Calculated properties

In₂ScCl₅ (space group Pnma, #62)
functional: r2SCAN+rVV10
minimum splitting between the top two valence bands near the VBM: 0.00 eV
hole effective mass in the lightest direction: 1.24 m_e
largest principal effective mass of holes: 5.23 m_e
abs(E_v↑ − E_v↓): 0.00 eV
energy separation between the highest and second-highest valence bands at the VBM k-point: 0.16 eV